- chalcopyrite ZnSiP$_2$, platinum-for-zinc substitution (Pt$_{Zn}$), x_Pt = 25%: r²SCAN maximum local spin moment 0.000 μ_B
- AlMnS7Y3 (space group P63): GGA-PBEsol (remark: not the ground state) maximum local spin moment 4.113 μ_B
- rhombohedral Zn$_2$Al$_3$MnS$_8$ (space group R$\bar{3}$m, no. 166): HSE maximum local spin moment 4.091 μ_B
- monoclinic Y$_6$TaNbO$_{14}$ (space group C2/m, no. 12), neutral oxygen-site vacancy (V$_{O}$) (site 4 of 5), 44-site supercell: GGA-PBEsol maximum local spin moment 0.301 μ_B
- rhombohedral CuAlF$_6$ (space group R$\bar{3}$, no. 148): GGA-PBEsol maximum local spin moment 1.098 μ_B, median optical transition energy 2.107 eV
- rhombohedral VMo$_2$CrO$_6$ (space group R3, no. 146): GGA-PBEsol (remark: doubtful) maximum local spin moment 0.224 μ_B
- tetragonal ZnIn$_6$SiN$_8$ (space group P$\bar{4}$2m, no. 111), aluminum-for-silicon substitution (Al$_{Si}$), 1 of 4 replaced: r²SCAN+rVV10 maximum local spin moment 0.065 μ_B
- trigonal EuCd$_2$Sb$_2$ (10$\bar{1}$1) (space group P$\bar{3}$m1, no. 164), d$_{slab}$ = 10.7 Å: HSE maximum local spin moment 6.986 μ_B
- monoclinic Na$_2$CrF$_4$ (010) (space group P2$_1$/c, no. 14), d$_{slab}$ = 14.0 Å: SCAN+rVV10 maximum local spin moment 3.723 μ_B
- orthorhombic Mn$_2$GeO$_4$ (space group Pbam, no. 55): r²SCAN (remark: not the ground state) maximum local spin moment 4.349 μ_B
- rhombohedral NiGaF$_6$ (10$\bar{1}$0) (space group R$\bar{3}$, no. 148), d$_{slab}$ = 4.2 Å: r²SCAN (remark: doubtful) maximum local spin moment 2.089 μ_B
- Co$_2$Pt, film with its surfaces parallel to the (001) planes, thickness ~11 Å, Rh replacing the outermost Co atoms: PBEsol+SOC maximum local spin moment 1.772 μ_B, maximum absolute local orbital moment 0.086 μ_B